[PET-OMat-S (machine-learned potential)] ordered Mg0.5Hg0.5S0.75Se0.25 (space group No. 156) (remark: without LO-TO splitting): highest phonon wavenumber at q = 0 (without LO–TO splitting) = 339 cm⁻¹
[r2SCAN+rVV10] TaRu3Co2 (space group No. 187): total magnetic moment per atom = 0.67 μ_B/atom